Crystal	Symmetry	Case	Theory	Result	measured
Pr2Ir3Al	R-3m	-	DFT (r2SCAN)	calculated density 12.92 g/cm3; ΔE vs. competing phases 1 meV per atom; density of states at the Fermi energy 0.42 per eV per atom	-
InSbTe₃	R3m	-	vdW-DF3-opt2	calculated density 6.49 g/cm3; ΔE vs. competing phases 9 meV per atom	-
NaCaYF₆	P3	-	DFT (r2SCAN)	calculated density 4.06 g/cm3; ΔE vs. competing phases -6 meV per atom; atomisation energy per atom 5.48 eV per atom	-
rock-salt ScBi	Fm3̄m	-	r2SCAN+rVV10	calculated density 7.88 g/cm3; atomisation energy per atom 4.24 eV per atom; density of states at the Fermi energy 0.155 per eV per atom	-
LaIr₂O₆	P3̄1m	-	DFT (r2SCAN)	calculated density 8.38 g/cm3; ΔE vs. competing phases 56 meV per atom; atomisation energy per atom 5.57 eV per atom	-
Ca₇Ni₁₂ReO₃₂	Cm	-	r2SCAN+U	calculated density 4.80 g/cm3; ΔE vs. competing phases 90 meV per atom	-
Cs₁₆SeF₁₅	Fm3̄m	-	DFT (r2SCAN)	calculated density 5.07 g/cm3; atomisation energy per atom 3.43 eV per atom	-
FePd9Ga2	P4/mmm	-	DFT (r2SCAN)	calculated density 10.95 g/cm3; ΔE vs. competing phases 44 meV per atom; atomisation energy per atom 4.29 eV per atom; density of states at the Fermi energy 0.72 per eV per atom	-
α-Hf₂O(PO₄)₂	-	-	r2SCAN+rVV10	calculated density 5.61 g/cm3; ΔE vs. competing phases -27 meV per atom; atomisation energy per atom 6.70 eV per atom	-
HeW54	P-4m2	no spin	DFT (r2SCAN)	calculated density 19.07 g/cm3; atomisation energy per atom 7.71 eV per atom; density of states at the Fermi energy 0.421 per eV per atom	-
HgCd2Se3	Cc	-	r2SCAN+rVV10	calculated density 6.41 g/cm3; ΔE vs. competing phases 12 meV per atom; atomisation energy per atom 2.47 eV per atom	-
Li3AgZn	P21/m	-	DFT (r2SCAN)	calculated density 4.11 g/cm3; ΔE vs. competing phases 17 meV per atom; atomisation energy per atom 1.96 eV per atom; density of states at the Fermi energy 0.32 per eV per atom	-
B2 YRh	Pm-3m	-	DFT (r2SCAN)	calculated density 7.99 g/cm3; ΔE vs. competing phases -81 meV per atom; atomisation energy per atom 5.65 eV per atom; density of states at the Fermi energy 0.44 per eV per atom	-
Ce4Si3S12	R3c	-	DFT (r2SCAN)	calculated density 3.97 g/cm3; ΔE vs. competing phases 13 meV per atom; atomisation energy per atom 5.11 eV per atom	density = 4.028 g/cm³ (trigonal, X-ray density)
Rb₂PbO₂	P1̄	-	DFT (r2SCAN)	calculated density 5.39 g/cm3; ΔE vs. competing phases -14 meV per atom; atomisation energy per atom 3.37 eV per atom	-
HoIrGe	Pnma	-	DFT (r2SCAN)	calculated density 12.96 g/cm3; ΔE vs. competing phases -38 meV per atom; density of states at the Fermi energy 0.31 per eV per atom	-